DFT results

- ordered Hf₀.₅Ti₀.₅NiSn (Pmn2₁), ε_biax = +1.5% in the (100) plane: GGA-PBE lowest optical phonon frequency at Γ (imaginary shown as negative) 77.65 cm-1